Simulation summary

compound  case  theory  remark  result
substitutional Cl on Si sites at the (011) twin boundary of MnP-type NiSi  solute concentration at the boundary of 1 atom/0.66 nm²  RPBE  not checked against measurements  Rice-Wang strengthening energy per solute atom (positive = strengthening, negative = embrittling), solute in its most stable site on either fracture surface -3.84 eV
AlH(CH3)F* -> AlH(CH3)* + F* on γ-TiAl(110) with Al termination  -  rev-vdW-DF2  this method missed its lab check  E_TS − E_IS, with the adsorbed reactant as initial state 0.50 eV; apparent activation energy relative to the gas-phase reactant -1.36 eV
an isolated pair of neutral Co atoms  lowest electronic state found, relative to the separate atoms  scalar-relativistic PBE0  not checked against measurements  interaction energy ΔE_int at 0.25 Å 7816.9 eV; interaction energy ΔE_int at 0.3 Å 5046.6 eV; interaction energy ΔE_int at 0.35 Å 3437.4 eV; interaction energy ΔE_int at 0.4 Å 2419.5 eV; interaction energy ΔE_int at 0.45 Å 1656.4 eV; interaction energy ΔE_int at 0.5 Å 1151.4 eV
hydroxylated monoclinic HfO2(001), with 7.6 bridging OH per nm²  reaction O-H* + ZrCl4 → O-ZrCl3* + HCl (first ligand exchange), simulation box cross-sectional area: 1.06 nm2  r²SCAN+rVV10  -  calculated electronic gap of the thin slab model with its surface states prior to the reaction step 4.80 eV; calculated electronic gap of the thin slab model with its surface states in the TS structure 4.30 eV; calculated thin-slab band gap with surface states for the product surface after any gaseous product has desorbed 4.63 eV